DFT results

The point defect Bᵢ in alpha-lanthanum metaborate (in the growth that favours it most) was studied in r2SCAN with HSE06 band edges (remark: further charges may be stable), where its E_form (E_F at midgap) equals 3.49 eV.
Within r2SCAN+rVV10 with HSE06 band edges, the point defect Mg(Cu) in kesterite Cu₂ZnGeTe₄ (site 2c at 0 0.5 0.25, in the growth that favours it most) is found to have an E_form (E_F at midgap) of 0.59 eV.
Within r2SCAN+rVV10 with HSE06 band edges, the point defect C(As) in lanthanum diarsenide (LaAs₂) (P2₁/c, No. 14) (site 4e at 0.28 0.62 0.45, in the growth that favours it most) is found to have an E_form (E_F at midgap) of 3.65 eV.
Within r2SCAN with HSE06 band edges, C on P's site in PtSi3P2 (P1) (site 1a at 0.94 0.56 0.6, in the growth that favours it most) is found to have an E_form (E_F at midgap) of 1.77 eV.